| formula | symmetry | case | functional | remark | result |
|---|---|---|---|---|---|
| ordered Hf₀.₅Zr₀.₅O₂ | Pc | (Mg_Hf + Sr_Hf) complex, polar orthorhombic phase, Hf and Zr in alternate (001) planes, charge -1, spin 1/2, about C1 symmetry, nucleus: Sr with 7 O at 2.32 to 2.49 Å, part of the defect, 3.2 Å from the atom with the most spin | DD-PBE0 on HSE06 geometries | this charge is never the stable one; the sign means little, as η is near 1 | ⁸⁷Sr QCC (eQV_zz/h) -60.9 MHz |
| baddeleyite-type HfO₂ | - | (S_O + Sr_Hf) complex, charge -1, spin 1/2, on the O site with 3 Hf at a mean 2.08 Å, about C1 symmetry, nucleus: Sr with 6 O at 2.27 to 2.47 Å and 1 S at 2.92 Å, part of the defect, 2.92 Å from the atom with the most spin | DFT-HSE06 | this charge is never the stable one | ⁸⁷Sr QCC (eQV_zz/h) 67.7 MHz; EFG asymmetry parameter η 0.51; Voronoi spin population of the atom 0.019 electrons; local s-channel spin population (PAW-sphere projection) 0.002 electrons; p-projected spin magnetization within the atom's PAW sphere 0.004 electrons; N_d↑ − N_d↓ in the atom's PAW sphere 0.009 electrons |